Formula  Space group  Case  Theory  Result
BN  F-43m  S on N's site next to Si on B's site  DFT-HSE06  association energy for S$_{\mathrm{N}}^{+}$ + Si$_{\mathrm{B}}^{+}$ ⇌ (S$_{\mathrm{N}}$-Si$_{\mathrm{B}}$)$^{2+}$ (positive means attraction) -2.12 eV; association energy for S$_{\mathrm{N}}^{+}$ + Si$_{\mathrm{B}}^{0}$ ⇌ (S$_{\mathrm{N}}$-Si$_{\mathrm{B}}$)$^{+}$ (positive means attraction) -0.59 eV; association energy for S$_{\mathrm{N}}^{+}$ + Si$_{\mathrm{B}}^{-}$ ⇌ (S$_{\mathrm{N}}$-Si$_{\mathrm{B}}$)$^{0}$ (positive means attraction) 0.44 eV
Zn$_{2}$Ge$_{3}$O$_{8}$  P4$_{3}$32  neutral germanium monovacancy, Ge-rich conditions  DFT-r2SCAN  variation of the total magnetic moment 0.0 Bohr magnetons